When Co substituting for Fe (next to 4 Al, 6 Fe and 4 Si) in Fe3AlSi2 (P4/mmm) (1 in 12) is calculated with vdW-DF-cx, the DOS within ~0.4 eV of E_F is 0.509 states/eV per atom. When an Ir atom occupying a Si lattice site in Ta₂Si (I4/mcm) (1 of 8 replaced) is calculated with r²SCAN, the DOS within ~0.4 eV of E_F is 0.545 states/eV per atom. We ran HSE on an Al atom occupying a Mo lattice site in MoP₂ (Cmc2₁) (1 of 12 replaced) and found that its DOS within ~0.4 eV of E_F is 0.129 states/eV per atom. We ran r2SCAN+SOC on In₆P₂As₃Sb (P3m1) and found that its DOS within ~0.4 eV of E_F is 0.435 states/eV per atom. When Mn substituting for Ti in TiNb3S6 (P6322) (1 in 4) is calculated with r²SCAN, the DOS within ~0.4 eV of E_F is 0.294 states/eV per atom, the spin polarisation in the vicinity of the Fermi level is 71.27 %, the net spin magnetisation per cell is 7.346 Bohr magnetons and the maximum spin magnetic moment on a single atom is 4.306 Bohr magnetons. We ran GGA-PBEsol on Ta₂AuAl (Immm) and found that its DOS within ~0.4 eV of E_F is 0.588 states/eV per atom. When neutral interstitial Fe in ZrFe₃Ge₂ (P6₃/mmc) (periodic cell with 36 atoms) is calculated with GGA-PBEsol, the DOS within ~0.4 eV of E_F is 0.627 states/eV per atom, the spin polarisation in the vicinity of the Fermi level is -7.92 %, the net spin magnetisation per cell is 28.44 Bohr magnetons and the maximum spin magnetic moment on a single atom is 2.559 Bohr magnetons. We ran r²SCAN on Ca₅Au₂Sn (Fmmm) and found that its DOS within ~0.4 eV of E_F is 0.594 states/eV per atom. We ran LDA on Ba₆Ga₅N (R3̄c) and found that its DOS within ~0.4 eV of E_F is 0.498 states/eV per atom. We ran HSE on OsRu2Pd4 (C2/m) and found that its DOS within ~0.4 eV of E_F is 0.804 states/eV per atom and its mixing energy relative to Os₃Pd₄ and Ru₃Pd₄ in the C2/m structure is -8.969 meV/atom. When Ti₃AgAl₄ (P2/m) is calculated with HISS, the DOS within ~0.4 eV of E_F is 0.457 states/eV per atom. When BaMg₆Ag₄ (P6̄m2) is calculated with N12, the DOS within ~0.4 eV of E_F is 0.542 states/eV per atom. When La₆ZrO₁₂ (R3̄) is calculated with HSE, the DOS within ~0.4 eV of E_F is 0.845 states/eV per atom. We ran optB88-vdW on a neutral Zn vacancy (next to 2 Ag, 2 Hf and 7 Zn) in HfAgZn14 (Amm2) (32-atom cell) and found that its DOS within ~0.4 eV of E_F is 0.289 states/eV per atom. We ran HISS on neutral H in an interstitial position in CoPtNi₆ (P6̄m2) (periodic cell with 24 atoms) (remark: doubtful: the cells may be in different spin or electronic states, so their differences needn't come from the stated change) and found that its DOS within ~0.4 eV of E_F is 0.251 states/eV per atom, its spin polarisation in the vicinity of the Fermi level is -18.08 %, its net spin magnetisation per cell is 22.2 Bohr magnetons and its maximum spin magnetic moment on a single atom is 2.345 Bohr magnetons. When a Ca atom occupying a Mg lattice site (next to 1 Al, 4 Cu and 8 Mg) in Mg₂CuAl (P4mm) (1 of 16 replaced) is calculated with GGA-PBEsol, the DOS within ~0.4 eV of E_F is 0.359 states/eV per atom. We ran GGA-PBEsol on a Hf atom occupying a Ti lattice site (14-fold site) in Ti₃Ru (P4/mmm) (1 of 24 replaced) and found that its DOS within ~0.4 eV of E_F is 1.148 states/eV per atom. When a neutral C vacancy (site 4 of 6) in Ta3NbV2C6 (P3m1) (48-atom cell) is calculated with HSE, the DOS within ~0.4 eV of E_F is 0.322 states/eV per atom. When CaAu₄Al₈Si (P4mm) is calculated with HISS, the DOS within ~0.4 eV of E_F is 0.214 states/eV per atom. When Ba₂PtPdGa₆ (R3̄m) is calculated with vdW-DF2, the DOS within ~0.4 eV of E_F is 0.337 states/eV per atom. We ran HSE12s on a Zn atom occupying a Hg lattice site in RhHg₂ (P4/mmm) (1 of 16 replaced) and found that its DOS within ~0.4 eV of E_F is 0.278 states/eV per atom. When a Co atom occupying a Cu lattice site in LaCu₂Sb₂Se₂O₄ (I4/mmm) (1 of 8 replaced) is calculated with r2SCAN+rVV10, the DOS within ~0.4 eV of E_F is 0.237 states/eV per atom, the spin polarisation in the vicinity of the Fermi level is 2.16 %, the net spin magnetisation per cell is 2.656 Bohr magnetons and the maximum spin magnetic moment on a single atom is 2.196 Bohr magnetons. We ran vdW-DF-C09 on MgFe₆P₄ (P6̄m2) and found that its DOS within ~0.4 eV of E_F is 1.036 states/eV per atom. When N substituting for O in Ba2NiOsO6 (Fm-3m) (1 in 24) is calculated with LDA, the DOS within ~0.4 eV of E_F is 0.608 states/eV per atom, the spin polarisation in the vicinity of the Fermi level is 1.50 %, the net spin magnetisation per cell is 11.75 Bohr magnetons and the maximum spin magnetic moment on a single atom is 1.465 Bohr magnetons. We ran GGA-PBEsol on Co₂Cu₅Al (Pmm2) and found that its DOS within ~0.4 eV of E_F is 0.774 states/eV per atom, its spin polarisation in the vicinity of the Fermi level is -50.54 % and its maximum spin magnetic moment on a single atom is 1.325 Bohr magnetons. When Hg substituting for Zn in La2Ir4ZnGe3 (P-4m2) (1 in 4) is calculated with r²SCAN, the DOS within ~0.4 eV of E_F is 0.504 states/eV per atom. We ran r²SCAN on a Zn atom occupying a Ni lattice site in PdNi₂S₄ (I4₁/amd) (1 of 8 replaced) and found that its DOS within ~0.4 eV of E_F is 0.513 states/eV per atom. When Pt3In2 (P63/mmc) is calculated with r²SCAN (remark: doubtful), the DOS within ~0.4 eV of E_F is 0.207 states/eV per atom. When a neutral Zn monovacancy (4-fold site) in La₂Cu₄Zn₃Ga (P4̄m2) (periodic cell with 30 atoms) is calculated with r2SCAN+SOC, the DOS within ~0.4 eV of E_F is 0.623 states/eV per atom. We ran OFR2 on CaMg₆In₄ (P6̄m2) and found that its DOS within ~0.4 eV of E_F is 0.365 states/eV per atom. We ran HSE on an O atom occupying a N lattice site in HfMoN (P4/nmm) (1 of 8 replaced) and found that its DOS within ~0.4 eV of E_F is 0.278 states/eV per atom. We ran GGA-PBEsol on Ba₂CuSn₃ (Fmmm) and found that its DOS within ~0.4 eV of E_F is 0.416 states/eV per atom.